InCo (Pm-3m), (110) surface, 17.4 Å film / DFT-PBEsol / net magnetic moment 0.0 μB/atom
L12 Pd3Fe (Pm-3m), (111) surface, 8.8 Å film / DFT-r2SCAN / net magnetic moment 1.1 μB/atom